Computed values

[HISS] SSc2Si (space group Cmcm, orthorhombic), neutral Sc vacancy (7-fold site), periodic cell with 32 atoms: density of states within about 0.4 eV of the Fermi level = 0.353 states/eV per atom
[vdW-DF-C09] Al4CuLa2Pd3 (space group P-4m2, tetragonal): density of states within about 0.4 eV of the Fermi level = 0.725 states/eV per atom
[DFT (LDA)] LaCu2Al3 (space group P6/mmm), Pd substituting for Cu, 1 in 18: density of states within about 0.4 eV of the Fermi level = 0.343 states/eV per atom
[DFT-r2SCAN] Ba3Sr3Ca8 (space group P-1): density of states within about 0.4 eV of the Fermi level = 1.262 states/eV per atom